Q: What does r²SCAN give for AlB2-type CrB2 (+2.25% shear strain between [1-100] and [11-20])?
A: The calculated energy band gap is 0.0 eV.
As measured, unstrained CrB2 (P6/mmm) has a band gap of 0 eV (a metal, no gap).

Task: estimate the r²SCAN0 result for Ba2AsCl (P4/mmm).
Answer: calculated lowest direct bandgap 1.113 eV

Task: estimate the HSE06 result for Sr3CdIn2 (P4/mmm).
Answer: electronic density of states near the Fermi level (within about 0.2 eV) 0.448 states/eV per atom

Task: estimate the PBEsol result for ε-Bi2O3 (+3% biaxial strain in the (100) plane).
Answer: ΔE vs. the undeformed cell 8.364 meV/atom and average of the two in-plane principal stresses (tension taken as positive) 2.445 GPa